{"compound": "the gas-phase dissociative ionization e⁻ + nHexNH2 → NH2CH2CH2CH2CH2 + C2H5⁺ + 2 e⁻", "system": "parent molecule: hexylamine", "method": "PBE0-D3(BJ)//ωB97X-D3(BJ)", "thermochemical reaction threshold ΔE(0 K) [eV]": 11.76}
{"compound": "electron ionization of gaseous GeCl2(C2H4) with neutral loss of GeCl2 to leave C2H4⁺ and 2 free electrons", "method": "ωB97M-V//ωB97X-D3(BJ)", "remark": "not checked against measurements", "thermochemical reaction threshold ΔE(0 K) [eV]": 10.49}
{"compound": "gas-phase dissociative electron attachment e⁻ + Co(CO)2(NO)(NCMe) → Co(CO)2(NCMe) + NO⁻", "system": "NCMe: acetonitrile", "method": "PBE0-D3(BJ)//ωB97X-D3(BJ)", "remark": "not checked against measurements", "thermochemical reaction threshold ΔE(0 K) [eV]": 1.64}
{"compound": "gas-phase dissociative electron attachment e⁻ + MoO2Cl(OEt) → MoOCl(OEt) + O⁻", "method": "ωB97M-V//ωB97X-D3(BJ)", "remark": "not checked against measurements; unsure, as CCSD(T) disagrees", "thermochemical reaction threshold ΔE(0 K) [eV]": 4.57}
{"compound": "the gas-phase dissociative electron attachment e⁻ + GaCl3(NCMe) → GaCl2(NCMe) + Cl⁻", "system": "NCMe: acetonitrile", "method": "r²SCAN-D4//ωB97X-D3(BJ)", "remark": "not checked against measurements", "thermochemical reaction threshold ΔE(0 K) [eV]": 0.80}
{"compound": "the gas-phase dissociative ionization e⁻ + GaBr3(CO) → GaBr2(CO) + Br⁺ + 2 e⁻", "method": "PBE0-D3(BJ)//ωB97X-D3(BJ)", "remark": "not checked against measurements", "thermochemical reaction threshold ΔE(0 K) [eV]": 15.33}
{"compound": "gas-phase dissociative electron attachment e⁻ + GeH(OMe)2 → GeH(OMe) + OCH3⁻", "method": "CCSD(T)//ωB97X-D3(BJ)", "remark": "not checked against measurements", "thermochemical reaction threshold ΔE(0 K) [eV]": 0.64}
{"compound": "the gas-phase ion-pair formation e⁻ + SiF4(NMe3) → SiF4⁻ + NMe3⁺ + e⁻", "method": "r²SCAN-D4//ωB97X-D3(BJ)", "remark": "not checked against measurements", "thermochemical reaction threshold ΔE(0 K) [eV]": 8.21}
{"compound": "gas-phase negative ion formation via e⁻ + SbClBr → SbCl⁻ + Br", "method": "r²SCAN-D4//ωB97X-D3(BJ)", "remark": "not checked against measurements", "thermochemical reaction threshold ΔE(0 K) [eV]": 1.32}
{"compound": "electron ionization of gaseous BCl(AsH3) with neutral loss of BCl to leave AsH3⁺ and 2 free electrons", "method": "PBE0-D3(BJ)//ωB97X-D3(BJ)", "remark": "not checked against measurements; the neutral has a lower form", "thermochemical reaction threshold ΔE(0 K) [eV]": 9.79}
{"compound": "gas-phase dipolar dissociation e⁻ + HfF → Hf⁺ + F⁻ + e⁻", "method": "CCSD(T)//ωB97X-D3(BJ)", "remark": "not checked against measurements; includes a large, rough spin-orbit shift; an atom's spin-orbit lowering may be too small", "thermochemical reaction threshold ΔE(0 K) [eV]": 10.03}
{"compound": "gas-phase dissociative ionization e⁻ + AlCl3(SMe2) → AlCl2(SMe2)⁺ + Cl + 2 e⁻", "method": "B2GP-PLYP-D3(BJ)//ωB97X-D3(BJ)", "remark": "not checked against measurements", "thermochemical reaction threshold ΔE(0 K) [eV]": 11.18}
{"compound": "gas-phase dissociative electron attachment e⁻ + SiH3(SMe) → SiH3 + SMe⁻", "method": "CCSD(T)//ωB97X-D3(BJ)", "remark": "not checked against measurements", "thermochemical reaction threshold ΔE(0 K) [eV]": 1.75}
{"compound": "gas-phase ion-pair formation e⁻ + IrCp → Ir⁻ + Cp⁺ + e⁻", "method": "B2GP-PLYP-D3(BJ)//ωB97X-D3(BJ)", "remark": "not checked against measurements", "thermochemical reaction threshold ΔE(0 K) [eV]": 9.77}
{"compound": "gas-phase electron-impact dissociative ionization RuClBr2 + e⁻ → Cl⁺ + RuBr2 + 2e⁻", "method": "ωB97M-V//ωB97X-D3(BJ)", "remark": "not checked against measurements", "thermochemical reaction threshold ΔE(0 K) [eV]": 15.37}
{"compound": "gas-phase electron-impact dissociative ionization e + LaCl3 → LaCl2⁺ + Cl + 2e", "method": "r²SCAN-D4//ωB97X-D3(BJ)", "remark": "not checked against measurements", "thermochemical reaction threshold ΔE(0 K) [eV]": 11.19}